First-principles data

Pb₁₅Zr₁₆ReO₄₈ (space group Cm, No. 8) by r²SCAN => cell volume per atom 14.5 A^3/atom
HoGa₃₁O₄₈ (space group P1, No. 1) by r²SCANh => cell volume per atom 9.4 A^3/atom
NbMnPd₆ (space group P4/mmm, No. 123) by r²SCAN => cell volume per atom 15.2 A^3/atom
Sr₅PdNb₃₆O₉₆ (space group Pm, No. 6) by r²SCAN => cell volume per atom 13.0 A^3/atom
Y₄PtS₂ (space group Cmcm, No. 63) by r²SCAN => cell volume per atom 23.8 A^3/atom
HfTeO5 (space group C2/c) by r²SCAN+rVV10 => cell volume per atom 12.4 A^3/atom
RuMo₇(P₂O₇)₈ (space group P1̄, No. 2) by r²SCAN+U => cell volume per atom 12.9 A^3/atom
Ag16In15RuTe24Se8 (space group P1) by r²SCAN+rVV10 => cell volume per atom 31.5 A^3/atom